Computed values

Task: estimate the transition-state theory on rev-vdW-DF2//r2SCAN+rVV10 result for (cyclopentadienyl)tris(dimethylamido)hafnium adsorbed on a full inhibitor layer of benzaldehyde (bound by benzaldehyde → C7H5O* + ½ H2; 2.0 per nm²), less one molecule per cell, on bare W(110) (1.48 nm² cell, gas at 10 Pa) (remark: not checked against measurements; with estimated vibrations).
Answer: log10 of the equilibrium fractional coverage by the intact molecule, ignoring reactions (250 °C) -0.2

Task: estimate the transition-state theory on optB88-vdW//r2SCAN+rVV10 result for (2,4-dimethylpentadienyl)(ethylcyclopentadienyl)ruthenium adsorbed on methylated amorphous SiO2 (a model of SiOCH), with 2.8 Si-CH3 and 1.4 OH per nm² (1.45 nm² cell, gas at 10 Pa) (remark: not checked against measurements; one patch of a glass that a learned potential made; the slab may have a lower form).
Answer: log10 of the equilibrium fractional coverage by the intact molecule, ignoring reactions (250 °C) -3.8

Q: What does transition-state theory on r2SCAN+rVV10 give for Mo(CO)6 adsorbed on a full inhibitor layer of butanethiol (bound by BuSH → C4H9S* + ½ H2; 5.9 per nm²), less one molecule per cell, on pristine Mo(110) (1.54 nm² cell, gas at 10 Pa) (remark: not checked against measurements; with estimated vibrations)?
A: The log10 of the equilibrium fractional coverage by the intact molecule, ignoring reactions (250 °C) is -8.4.

Task: estimate the transition-state theory on ωB97M-V//r2SCAN+rVV10 result for methoxo(methyl)bis(methylcyclopentadienyl)hafnium adsorbed on a full inhibitor layer of acetic acid (bound by AcOH + NH2* → C2H3O2* + NH3; 4.3 per nm²), less one molecule per cell, on amorphous Si3N4 with 4.3 NH2 and 4.3 NH per nm² (1.16 nm² cell, gas at 10 Pa) (remark: not checked against measurements; one patch of a glass that a learned potential made; the slab has a lower form; with estimated vibrations).
Answer: log10 of the equilibrium fractional coverage by the intact molecule, ignoring reactions (250 °C) -4.0

Task: estimate the transition-state theory on ωB97M-V//r2SCAN+rVV10 result for trimethylamine adsorbed on amorphous HfO2 surface with an OH density of 6.7 nm⁻² (1.19 nm² cell, gas at 10 Pa) (remark: not checked against measurements; one patch of a glass that a learned potential made).
Answer: log10 of the equilibrium fractional coverage by the intact molecule, ignoring reactions (250 °C) -1.5

Q: What does transition-state theory on r2SCAN+rVV10 give for MoCl5 adsorbed on a full inhibitor layer of acetylacetone (enol) (bound by Hacac → C5H7O2* + ½ H2; 3.4 per nm²) on bare TiN(100) surface (1.78 nm² cell, gas at 10 Pa) (remark: not checked against measurements; each molecule is taken to wait as the bound ion; the adsorbed precursor is ionized, so this holds only at about one per cell; with estimated vibrations)?
A: The log10 of the equilibrium fractional coverage by the intact molecule, ignoring reactions (400 °C) is 0.0.

Task: estimate the transition-state theory on r2SCAN+rVV10 result for MoCl5 adsorbed on a full inhibitor layer of butylphosphonic acid (bound by BuPO3H2 → PC4H10O3* + ½ H2; 5.4 per nm²), less one molecule per cell, on bare Cu(111) (1.48 nm² cell, gas at 10 Pa) (remark: not checked against measurements; each molecule is taken to wait as the bound ion; the adsorbed precursor is ionized, so this holds only at about one per cell; the reference layer relaxed to a lower form; with estimated vibrations).
Answer: log10 of the equilibrium fractional coverage by the intact molecule, ignoring reactions (400 °C) -3.2

Task: estimate the transition-state theory on HSE06-D3(BJ)//r2SCAN+rVV10 result for MoOF4 adsorbed on a full inhibitor layer of aniline (bound by aniline + OH* → C6H6N* + H2O; 4.5 per nm²) on amorphous Al2O3 surface with an OH density of 7.2 nm⁻² (1.11 nm² cell, gas at 10 Pa) (remark: not checked against measurements; one patch of a glass that a learned potential made; the slab has a lower form; with estimated vibrations).
Answer: log10 of the equilibrium fractional coverage by the intact molecule, ignoring reactions (400 °C) -10.3